Calculated properties

r2SCAN+rVV10 run on Ba4PtI4 (C2/m) finished: Ba 5p orbital occupancy per atom = 6.0, centre of gravity of the occupied Ba 5p states with respect to the top of the valence band = -14.72 eV, Pt 5d orbital occupancy per atom = 9.5, centre of gravity of the occupied Pt 5d states with respect to the top of the valence band = -3.08 eV, I 5p orbital occupancy per atom = 5.7, centre of gravity of the occupied I 5p states with respect to the top of the valence band = -4.72 eV
r2SCAN with spin–orbit coupling run on Cr2Rh5Ir (Amm2) finished: magnetocrystalline anisotropy (MCA) = 0.78 meV per magnetic atom
HSE06 with spin–orbit coupling run on KY(BH4)4 (Cmcm), p-type carriers finished: maximum PF/τ at 600 K = 13 ×10¹⁰ W/(m K² s), maximum PF/τ at 900 K = 13 ×10¹⁰ W/(m K² s)
r2SCAN with spin–orbit coupling run on GdPtSbO6 (P312) finished: magnetocrystalline anisotropy constant = -0.098 MJ/m³, magnetocrystalline anisotropy (MCA) = -0.072 meV per magnetic atom
r2SCAN+rVV10 with HSE06 band edges run on KAuO2 (011) [Pmmm]/BiF3 (010) [Pnma] (remark: this method missed its lab check) finished: conduction band discontinuity ΔEc (positive if higher in KAuO2) = -0.60 eV
r²SCAN run on CaAuZnGa2 (Imm2), 197Au Mössbauer parameters finished: ΔEQ(Au) = -1.44 mm/s, Au-site Vzz = -12.4 ×10²¹ V/m², asymmetry parameter η of the Au EFG tensor = 0.76
r2SCAN+rVV10 run on Ru7B3 (10-10) [P63mc]/SiO2 (100) [I-42d] finished: dipole potential step across the interface = -0.73 eV
r²SCAN run on Cu2Au4Al (I4/mmm) finished: Au-site Vzz = 14.7 ×10²¹ V/m², asymmetry parameter η of the Au EFG tensor = 0.60
r²SCAN run on Y4GaSb (C2/c) finished: absolute value of the nuclear quadrupole coupling constant of antimony = 121 MHz, Sb NQR frequency ν_NQR (highest line) = 34.4 MHz
r2SCAN with spin–orbit coupling run on Sc2CoAl3 (P63/mmc) finished: Sc orbital magnetic moment (spin quantization axis along c) = -0.006 Bohr magnetons, Co orbital magnetic moment (spin quantization axis along c) = 0.048 Bohr magnetons, orbital magnetic moment of scandium with spins along the a axis = -0.006 Bohr magnetons, orbital magnetic moment of cobalt with spins along the a axis = 0.034 Bohr magnetons
r²SCAN run on Ca2In8Al (P4/mmm) finished: ΔE_hull = 57 meV/atom
r²SCAN run on Zn2MnSe3 (Cc) finished: u_rms(Zn) along a at 298 K = 0.118 Å, rms vibrational amplitude of Zn in the b direction at 298 K = 0.117 Å, u_rms of Zn along c at 298 K = 0.117 Å, u_rms(Mn) along a at 298 K = 0.117 Å, rms vibrational amplitude of Mn in the b direction at 298 K = 0.116 Å, u_rms of Mn along c at 298 K = 0.121 Å